compound & system & theory & remark & activation energy of the forward reaction [eV] \\
\hline
near-interface dangling-bond defect on a Si atom bonded to three C atoms, in SiO$_2$ on the polar (0001)/(000-1) surfaces of 4H-SiC & 0.8 Å into the 4H-SiC from interface 1, the Si face, (0001), of 4H-SiC against SiO2, total charge 0, reaction: Si-H + H′2 → Si-H′ + HH′ & HISS & one path at one site in one model; an end point may not be fully relaxed; the reactants have a lower arrangement; the same calculation in HSE06 missed its lab check & 2.91 \\